Computed values

According to r2SCAN-D4//PBE0-D3(BJ), the gas-phase reaction Mg(OH)2 → Mg(OH) + OH (remark: not checked against measurements) has a bond strength as the dissociation enthalpy at T = 298 K of 433.0 kJ mol⁻¹.
At the CCSD(T)//PBE0-D3(BJ) level, the gas-phase reaction SnMe3Br → SnMe3 + Br shows a bond strength as the dissociation enthalpy at T = 298 K of 360.9 kJ mol⁻¹.
At the ωB97M-V//PBE0-D3(BJ) level, the gas-phase reaction Mg(acac)2(C2H4) → Mg(acac)2 + C2H4 (acac: acetylacetonato) (remark: not checked against measurements; a ligand is only loosely held) shows a bond strength as the dissociation enthalpy at T = 298 K of 13.4 kJ mol⁻¹, a reaction Gibbs energy, ΔrG, at T = 298 K and p = 1 bar of -22 kJ mol⁻¹, a reaction Gibbs energy, ΔrG, at T = 500 K and p = 1 bar of -49 kJ mol⁻¹ and a reaction Gibbs energy, ΔrG, at T = 700 K and p = 1 bar of -76 kJ mol⁻¹.
At the ωB97M(2)//PBE0-D3(BJ) level, the gas-phase reaction CrO2(NEtMe)2 → CrO2(NEtMe) + NEtMe (remark: not checked against measurements; far from the other functionals) shows a bond strength as the dissociation enthalpy at T = 298 K of 286.7 kJ mol⁻¹.
According to PBE0-D3(BJ), the gas-phase reaction BCl3(NH2Me) → BCl3 + MeNH2 (remark: this method missed its lab check) has a bond strength as the dissociation enthalpy at T = 298 K of 129.2 kJ mol⁻¹ and a reaction entropy at 298 K and 1 bar of 164 J/(mol K).
According to ωB97M(2)//PBE0-D3(BJ), the gas-phase reaction BMe2(nPr) → BMe2 + nPr (remark: not checked against measurements) has a bond strength as the dissociation enthalpy at T = 298 K of 425.4 kJ mol⁻¹.
At the CCSD(T)//PBE0-D3(BJ) level, the gas-phase reaction WO2H2 → WO2H + H (remark: not checked against measurements) shows a bond strength as the dissociation enthalpy at T = 298 K of 338.3 kJ mol⁻¹.
According to ωB97M-V//PBE0-D3(BJ), the gas-phase reaction SiF3(dmae) → SiF3 + dmae (dmae: 2-dimethylaminoethoxo) (remark: not checked against measurements) has a bond strength as the dissociation enthalpy at T = 298 K of 550.3 kJ mol⁻¹, a reaction Gibbs energy, ΔrG, at T = 298 K and p = 1 bar of 486 kJ mol⁻¹, a reaction Gibbs energy, ΔrG, at T = 500 K and p = 1 bar of 441 kJ mol⁻¹ and a reaction Gibbs energy, ΔrG, at T = 700 K and p = 1 bar of 398 kJ mol⁻¹.
At the r2SCAN-D4//PBE0-D3(BJ) level, the gas-phase reaction GaCl3(C2H4) → GaCl3 + C2H4 (remark: this method missed its lab check) shows a bond strength as the dissociation enthalpy at T = 298 K of 46.1 kJ mol⁻¹.
According to ωB97M-V//PBE0-D3(BJ), the gas-phase reaction SiMe3(Me-amd) → SiMe3 + Me-amd (Me-amd: N,N'-dimethylacetamidinato) (remark: not checked against measurements) has a bond strength as the dissociation enthalpy at T = 298 K of 407.1 kJ mol⁻¹, a reaction Gibbs energy, ΔrG, at T = 298 K and p = 1 bar of 350 kJ mol⁻¹, a reaction Gibbs energy, ΔrG, at T = 500 K and p = 1 bar of 308 kJ mol⁻¹ and a reaction Gibbs energy, ΔrG, at T = 700 K and p = 1 bar of 267 kJ mol⁻¹.
According to CCSD(T)//PBE0-D3(BJ), the gas-phase reaction SnMe3(OtBu) → SnMe3 + OtBu (remark: not checked against measurements) has a bond strength as the dissociation enthalpy at T = 298 K of 359.5 kJ mol⁻¹.
According to CCSD(T)//PBE0-D3(BJ), the gas-phase reaction SiH3(NH2) → SiH3 + NH2 (remark: not checked against measurements) has a bond strength as the dissociation enthalpy at T = 298 K of 424.5 kJ mol⁻¹.